Computed values

r2SCAN+rVV10 gives CaMgTe2O8 [P2/c] a crystallographic density D_x of 4.97 g/cc, a decomposition energy ΔE_d (compound minus competing phases) of 45 meV per atom and a cohesive energy of 4.54 eV atom⁻¹. r2SCAN gives Y3GaC [Pm-3m] a crystallographic density D_x of 5.06 g/cc, a decomposition energy ΔE_d (compound minus competing phases) of 8 meV per atom, a cohesive energy of 5.17 eV atom⁻¹ and an electronic DOS g(E_F) of 0.07 per eV per atom. r2SCANh gives CdZn26S27 [F-43m] a crystallographic density D_x of 4.16 g/cc and a decomposition energy ΔE_d (compound minus competing phases) of 4 meV per atom. r2SCAN+rVV10 predicts that ScTaC2 [R-3m] has a crystallographic density D_x of 8.92 g/cc, a decomposition energy ΔE_d (compound minus competing phases) of -37 meV per atom, a cohesive energy of 7.85 eV atom⁻¹ and an electronic DOS g(E_F) of 0.12 per eV per atom. r2SCAN predicts that Zr5Co4Ni [P4/mmm] has a crystallographic density D_x of 7.56 g/cc, a decomposition energy ΔE_d (compound minus competing phases) of 32 meV per atom, a cohesive energy of 5.51 eV atom⁻¹ and an electronic DOS g(E_F) of 0.73 per eV per atom. r2SCAN predicts that Al2S3 [R-3c] has a crystallographic density D_x of 2.89 g/cc and a cohesive energy of 4.42 eV atom⁻¹. Experiment gives it a density of 2.36 g/cm³ (γ). Experiment gives Al2S3 (P61) a cohesive energy of 4.59 eV per atom (heats of formation). r2SCAN predicts that RhAsO4 [I41md] has a crystallographic density D_x of 6.70 g/cc, a decomposition energy ΔE_d (compound minus competing phases) of -7 meV per atom and a cohesive energy of 4.39 eV atom⁻¹. r2SCAN predicts that Cs4MgCl6 [R-3c] has a crystallographic density D_x of 3.25 g/cc, a decomposition energy ΔE_d (compound minus competing phases) of 8 meV per atom and a cohesive energy of 3.37 eV atom⁻¹. r2SCAN predicts that 3R-CuGaO2 has a crystallographic density D_x of 6.30 g/cc, a decomposition energy ΔE_d (compound minus competing phases) of -12 meV per atom and a cohesive energy of 4.61 eV atom⁻¹. As measured, it has a density of 6.034 g/cm³ (X-ray). r2SCAN predicts that Ti8Nb2CrSb5 [I422] has a crystallographic density D_x of 6.96 g/cc, a decomposition energy ΔE_d (compound minus competing phases) of 49 meV per atom, a cohesive energy of 4.61 eV atom⁻¹ and an electronic DOS g(E_F) of 0.81 per eV per atom. r2SCAN gives Cu4InSn [F-43m] (no spin) a crystallographic density D_x of 9.02 g/cc, a cohesive energy of 3.50 eV atom⁻¹ and an electronic DOS g(E_F) of 0.222 per eV per atom. r2SCAN predicts that Nb2InB [P63/mmc] has a crystallographic density D_x of 7.83 g/cc, a decomposition energy ΔE_d (compound minus competing phases) of 19 meV per atom, a cohesive energy of 5.84 eV atom⁻¹ and an electronic DOS g(E_F) of 0.25 per eV per atom. r2SCAN gives Zr3PbO [Cmcm] a crystallographic density D_x of 8.84 g/cc, a decomposition energy ΔE_d (compound minus competing phases) of 120 meV per atom, a cohesive energy of 5.80 eV atom⁻¹ and an electronic DOS g(E_F) of 0.71 per eV per atom. r2SCAN+rVV10 gives Ba3ZnGe2 [P21/c] a crystallographic density D_x of 4.61 g/cc, a decomposition energy ΔE_d (compound minus competing phases) of 60 meV per atom and a cohesive energy of 3.32 eV atom⁻¹. r2SCAN+rVV10 predicts that Na2Th3Te6 [C2/m] has a crystallographic density D_x of 6.61 g/cc, a cohesive energy of 4.62 eV atom⁻¹ and an electronic DOS g(E_F) of 0.635 per eV per atom. r2SCAN gives half-Heusler TiPdSn [F-43m] a crystallographic density D_x of 7.72 g/cc, a decomposition energy ΔE_d (compound minus competing phases) of -104 meV per atom and a cohesive energy of 4.65 eV atom⁻¹. r2SCAN predicts that TiP-type HfAs [P63/mmc] has a crystallographic density D_x of 10.65 g/cc, a decomposition energy ΔE_d (compound minus competing phases) of -192 meV per atom, a cohesive energy of 5.77 eV atom⁻¹ and an electronic DOS g(E_F) of 0.29 per eV per atom. r2SCAN gives V54N [P4/mmm] (treated as non-magnetic) a crystallographic density D_x of 6.36 g/cc, a cohesive energy of 4.73 eV atom⁻¹ and an electronic DOS g(E_F) of 1.526 per eV per atom. r2SCAN gives GdAg3 [Pmmn] a crystallographic density D_x of 9.74 g/cc, a decomposition energy ΔE_d (compound minus competing phases) of 6 meV per atom, a cohesive energy of 3.36 eV atom⁻¹ and an electronic DOS g(E_F) of 0.42 per eV per atom. r2SCAN predicts that LiAu3Ga [P21/m] has a crystallographic density D_x of 13.83 g/cc, a decomposition energy ΔE_d (compound minus competing phases) of 13 meV per atom, a cohesive energy of 3.26 eV atom⁻¹ and an electronic DOS g(E_F) of 0.24 per eV per atom. r2SCAN predicts that Li7TaO6 [R3] has a crystallographic density D_x of 4.22 g/cc, a decomposition energy ΔE_d (compound minus competing phases) of 35 meV per atom and a cohesive energy of 4.95 eV atom⁻¹. r2SCAN+rVV10 predicts that Rb2Sn2O3 [R-3m] has a crystallographic density D_x of 4.78 g/cc, a decomposition energy ΔE_d (compound minus competing phases) of -53 meV per atom and a cohesive energy of 4.07 eV atom⁻¹. r2SCAN+D4 gives Lu2Te5O13 [P-1] a crystallographic density D_x of 6.71 g/cc and a decomposition energy ΔE_d (compound minus competing phases) of -2 meV per atom. r2SCAN predicts that Tm2CoSi2 [C2/m] has a crystallographic density D_x of 8.39 g/cc, a decomposition energy ΔE_d (compound minus competing phases) of 2 meV per atom and an electronic DOS g(E_F) of 0.48 per eV per atom.